formula	symmetry	method	result
CsFe2SnBr8	P1, triclinic	r2SCAN+U+rVV10	DOS effective mass md* of the conduction band 9.4 m₀; electron effective density of states (Nc) at 300 K 7.3e+20 cm^-3; ΔE to next CB (same spin) 0.04 eV; effective mass of holes 33 m₀; valence-band density-of-states effective mass 12 m₀; VB effective density of states at 300 K 1.1e+21 cm^-3
ordered Cs0.5Li0.5PuF4	P2/m, monoclinic	r2SCAN	DOS effective mass md* of the conduction band 18 m₀; electron effective density of states (Nc) at 300 K 1.9e+21 cm^-3; ΔE to next CB (same spin) 0.00 eV; energy separation to the opposite-spin conduction band minimum 1.56 eV; effective mass of holes 24 m₀; valence-band density-of-states effective mass 13 m₀
Li2PdF4	P21/c, monoclinic	r2SCAN	DOS effective mass md* of the conduction band 19 m₀; electron effective density of states (Nc) at 300 K 2e+21 cm^-3; energy of the next conduction band above the lowest one 0.00 eV; effective mass of holes 1.6 m₀; valence-band density-of-states effective mass 5.7 m₀; VB effective density of states at 300 K 3.4e+20 cm^-3
Cs2IF7	C2/c, monoclinic	r2SCAN	DOS effective mass md* of the conduction band 5.9 m₀; electron effective density of states (Nc) at 300 K 3.6e+20 cm^-3; energy of the next conduction band above the lowest one 0.14 eV; effective mass of holes 20 m₀; valence-band density-of-states effective mass 23 m₀; VB effective density of states at 300 K 2.8e+21 cm^-3
K2NiPd3F12	P1	r2SCAN+U	DOS effective mass md* of the conduction band 4.2 m₀; electron effective density of states (Nc) at 300 K 2.1e+20 cm^-3; ΔE to next CB (same spin) 0.21 eV; energy separation to the opposite-spin conduction band minimum 0.05 eV; effective mass of holes 1.4 m₀; valence-band density-of-states effective mass 3.1 m₀
Li3Ce3NpS8	R-3m, rhombohedral	r2SCAN	DOS effective mass md* of the conduction band 6.6 m₀; electron effective density of states (Nc) at 300 K 4.3e+20 cm^-3; ΔE to next CB (same spin) 0.02 eV; energy separation to the opposite-spin conduction band minimum 0.74 eV; valence-band density-of-states effective mass 22 m₀; VB effective density of states at 300 K 2.5e+21 cm^-3
NaLi2IrCl8	P-1	r2SCAN+rVV10	DOS effective mass md* of the conduction band 7.2 m₀; electron effective density of states (Nc) at 300 K 4.8e+20 cm^-3; ΔE to next CB (same spin) 0.13 eV; effective mass of holes 6.2 m₀; valence-band density-of-states effective mass 8.2 m₀; VB effective density of states at 300 K 5.9e+20 cm^-3
C13H14N2O3	P-1	r2SCAN+rVV10	DOS effective mass md* of the conduction band 6.6 m₀; electron effective density of states (Nc) at 300 K 4.3e+20 cm^-3; energy of the next conduction band above the lowest one 0.05 eV; effective mass of holes 3.0 m₀; valence-band density-of-states effective mass 5.8 m₀; VB effective density of states at 300 K 3.5e+20 cm^-3
RbNaPdF6	P312, trigonal	r2SCAN	DOS effective mass md* of the conduction band 25 m₀; electron effective density of states (Nc) at 300 K 3.2e+21 cm^-3; energy of the next conduction band above the lowest one 0.00 eV; effective mass of holes 21 m₀; valence-band density-of-states effective mass 29 m₀; VB effective density of states at 300 K 3.8e+21 cm^-3
Y3BiO7	Cmcm, orthorhombic	r2SCAN	DOS effective mass md* of the conduction band 0.69 m₀; electron effective density of states (Nc) at 300 K 1.4e+19 cm^-3; energy of the next conduction band above the lowest one 0.91 eV; effective mass of holes 1.8 m₀; valence-band density-of-states effective mass 2.2 m₀; VB effective density of states at 300 K 8e+19 cm^-3
TlHgF6	P-1, triclinic	r2SCAN+rVV10	DOS effective mass md* of the conduction band 12 m₀; electron effective density of states (Nc) at 300 K 1.1e+21 cm^-3; ΔE to next CB (same spin) 2.03 eV; effective mass of holes 7.4 m₀; valence-band density-of-states effective mass 11 m₀; VB effective density of states at 300 K 8.9e+20 cm^-3
HfSnMoO6	P42nm, tetragonal	r2SCAN	DOS effective mass md* of the conduction band 17 m₀; electron effective density of states (Nc) at 300 K 1.8e+21 cm^-3; ΔE to next CB (same spin) 0.00 eV; effective mass of holes 10 m₀; valence-band density-of-states effective mass 13 m₀; VB effective density of states at 300 K 1.2e+21 cm^-3
K3LaCe2S6	C2/m	r2SCAN+rVV10	DOS effective mass md* of the conduction band 2.6 m₀; electron effective density of states (Nc) at 300 K 1.1e+20 cm^-3; ΔE to next CB (same spin) 0.00 eV; energy separation to the opposite-spin conduction band minimum 0.11 eV; valence-band density-of-states effective mass 14 m₀; VB effective density of states at 300 K 1.3e+21 cm^-3
Cs2Bi2US6	C2/m	r2SCAN+rVV10	DOS effective mass md* of the conduction band 9.7 m₀; electron effective density of states (Nc) at 300 K 7.6e+20 cm^-3; ΔE to next CB (same spin) 0.00 eV; effective mass of holes 24 m₀; valence-band density-of-states effective mass 10 m₀; VB effective density of states at 300 K 8.3e+20 cm^-3
Rb2SnI2Cl2	I4/mmm, tetragonal	r2SCAN+rVV10	DOS effective mass md* of the conduction band 0.74 m₀; electron effective density of states (Nc) at 300 K 1.6e+19 cm^-3; energy of the next conduction band above the lowest one 0.00 eV; effective mass of holes 0.24 m₀; valence-band density-of-states effective mass 0.79 m₀; VB effective density of states at 300 K 1.8e+19 cm^-3
SrEr2O4	Pnma	r2SCAN	DOS effective mass md* of the conduction band 0.78 m₀; electron effective density of states (Nc) at 300 K 1.7e+19 cm^-3; energy of the next conduction band above the lowest one 0.40 eV; effective mass of holes 2.6 m₀; valence-band density-of-states effective mass 2.6 m₀; VB effective density of states at 300 K 1.1e+20 cm^-3
Rb5AuO2Te	P4/mmm, tetragonal	r2SCAN+rVV10	DOS effective mass md* of the conduction band 1.6 m₀; electron effective density of states (Nc) at 300 K 5e+19 cm^-3; energy of the next conduction band above the lowest one 2.04 eV; effective mass of holes 3.0 m₀; valence-band density-of-states effective mass 6.7 m₀; VB effective density of states at 300 K 4.4e+20 cm^-3
minrecordite (CaZn(CO3)2)	-	r2SCAN	DOS effective mass md* of the conduction band 1.1 m₀; electron effective density of states (Nc) at 300 K 3e+19 cm^-3; energy of the next conduction band above the lowest one 0.74 eV; effective mass of holes 2.7 m₀; valence-band density-of-states effective mass 7.1 m₀; VB effective density of states at 300 K 4.7e+20 cm^-3
MnIn3Br5	I4/mcm, tetragonal	r2SCAN+U+rVV10	DOS effective mass md* of the conduction band 1.2 m₀; electron effective density of states (Nc) at 300 K 3.4e+19 cm^-3; ΔE to next CB (same spin) 0.58 eV; effective mass of holes 0.62 m₀; valence-band density-of-states effective mass 1.6 m₀; VB effective density of states at 300 K 4.9e+19 cm^-3
LuFePoO6	P-31c, trigonal	r2SCAN+U	DOS effective mass md* of the conduction band 0.65 m₀; electron effective density of states (Nc) at 300 K 1.3e+19 cm^-3; ΔE to next CB (same spin) 0.09 eV; effective mass of holes 9.7 m₀; valence-band density-of-states effective mass 11 m₀; VB effective density of states at 300 K 9e+20 cm^-3
RbVBP2O8(OH)	P21/c	r2SCAN+U	DOS effective mass md* of the conduction band 7.8 m₀; electron effective density of states (Nc) at 300 K 5.5e+20 cm^-3; ΔE to next CB (same spin) 0.00 eV; energy separation to the opposite-spin conduction band minimum 1.29 eV; effective mass of holes 19 m₀; valence-band density-of-states effective mass 7.1 m₀
orthorhombic Dy2TiO5	-	r2SCAN	DOS effective mass md* of the conduction band 5.0 m₀; electron effective density of states (Nc) at 300 K 2.8e+20 cm^-3; energy of the next conduction band above the lowest one 0.00 eV; effective mass of holes 2.1 m₀; valence-band density-of-states effective mass 6.7 m₀; VB effective density of states at 300 K 4.4e+20 cm^-3
LaMoO4	C2/c	r2SCAN+U	DOS effective mass md* of the conduction band 1.3 m₀; electron effective density of states (Nc) at 300 K 3.8e+19 cm^-3; ΔE to next CB (same spin) 0.70 eV; effective mass of holes 24 m₀; valence-band density-of-states effective mass 16 m₀; VB effective density of states at 300 K 1.6e+21 cm^-3
Cs2Na2B10O17	C2/c, monoclinic	r2SCAN	DOS effective mass md* of the conduction band 0.62 m₀; electron effective density of states (Nc) at 300 K 1.2e+19 cm^-3; energy of the next conduction band above the lowest one 0.88 eV; effective mass of holes 5.5 m₀; valence-band density-of-states effective mass 5.3 m₀; VB effective density of states at 300 K 3e+20 cm^-3
MgSn(SO4)3	R3c	r2SCAN	DOS effective mass md* of the conduction band 0.52 m₀; electron effective density of states (Nc) at 300 K 9.4e+18 cm^-3; energy of the next conduction band above the lowest one 2.32 eV; effective mass of holes 3.0 m₀; valence-band density-of-states effective mass 3.1 m₀; VB effective density of states at 300 K 1.4e+20 cm^-3
K3Ce2TmS6	C2/m, monoclinic	r2SCAN+rVV10	DOS effective mass md* of the conduction band 2.7 m₀; electron effective density of states (Nc) at 300 K 1.1e+20 cm^-3; ΔE to next CB (same spin) 0.00 eV; valence-band density-of-states effective mass 19 m₀; VB effective density of states at 300 K 2.1e+21 cm^-3; ΔE to next VB (same spin) 0.00 eV
C20H11Br2NO2	P-1, triclinic	r2SCAN+rVV10	DOS effective mass md* of the conduction band 6.6 m₀; electron effective density of states (Nc) at 300 K 4.3e+20 cm^-3; energy of the next conduction band above the lowest one 0.13 eV; effective mass of holes 12 m₀; valence-band density-of-states effective mass 8.5 m₀; VB effective density of states at 300 K 6.2e+20 cm^-3
Cs2SnBr2F4	I4/mmm, tetragonal	r2SCAN+rVV10	DOS effective mass md* of the conduction band 0.63 m₀; electron effective density of states (Nc) at 300 K 1.2e+19 cm^-3; energy of the next conduction band above the lowest one 2.69 eV; effective mass of holes 2.1 m₀; valence-band density-of-states effective mass 3.8 m₀; VB effective density of states at 300 K 1.8e+20 cm^-3
CsBe2AcF8	R-3, rhombohedral	r2SCAN	DOS effective mass md* of the conduction band 0.54 m₀; electron effective density of states (Nc) at 300 K 1e+19 cm^-3; energy of the next conduction band above the lowest one 1.15 eV; effective mass of holes 8.2 m₀; valence-band density-of-states effective mass 11 m₀; VB effective density of states at 300 K 8.7e+20 cm^-3
CaBi2(O2)(PO4)2	Fdd2, orthorhombic	r2SCAN	DOS effective mass md* of the conduction band 1.1 m₀; electron effective density of states (Nc) at 300 K 2.9e+19 cm^-3; energy of the next conduction band above the lowest one 0.65 eV; effective mass of holes 1.2 m₀; valence-band density-of-states effective mass 1.2 m₀; VB effective density of states at 300 K 3.3e+19 cm^-3
CaAgScF6	P42nm, tetragonal	r2SCAN	DOS effective mass md* of the conduction band 0.68 m₀; electron effective density of states (Nc) at 300 K 1.4e+19 cm^-3; energy of the next conduction band above the lowest one 0.76 eV; effective mass of holes 7.1 m₀; valence-band density-of-states effective mass 22 m₀; VB effective density of states at 300 K 2.6e+21 cm^-3
La2SeF4	P42/mnm, tetragonal	r2SCAN	DOS effective mass md* of the conduction band 2.5 m₀; electron effective density of states (Nc) at 300 K 1e+20 cm^-3; energy of the next conduction band above the lowest one 0.04 eV; effective mass of holes 1.9 m₀; valence-band density-of-states effective mass 2.7 m₀; VB effective density of states at 300 K 1.1e+20 cm^-3